Crystal  System  Method  Remark  Result
Q³ α-cristobalite SiO₂(101) surface (4.9 SiOH nm⁻²)  band of the O-H stretch of OH bonded to Si (3 modes per cell) at the reacting site after the step Hf-O-H* + ZrCl4 → Hf-O-ZrCl3* + HCl (earlier: HfCl4 binds at O-H and loses Cl as HCl, then H2O replaces the grafted group's Cl with OH, releasing HCl (three times)), 1.6 nm² cell  r²SCAN+rVV10  such values missed their lab check in r2SCAN+rVV10; the product may have lower forms  harmonic wavenumber (intensity-weighted mean) 3779 cm-1; anharmonic wavenumber (Morse estimate) 3589 cm-1; harmonic wavenumber with D in place of H 2752 cm-1
clean Si(001)-2×1  band of the Si-H stretch of SiH bonded to three Si (one mode per cell) at the reacting site after the step SiH4(g) → SiH3* + H* (at neighbouring atoms of two dimers in one row (bare Si and bare Ge)), 2.4 nm² cell  r²SCAN+rVV10  the product may have lower forms  harmonic wavenumber 2148 cm-1; anharmonic wavenumber (Morse estimate) 2066 cm-1; harmonic wavenumber with D in place of H 1545 cm-1